Simulation summary

TaPbS2 [P63/mmc] / WC / N(E) within ~0.2 eV of EF 0.328 states/eV per atom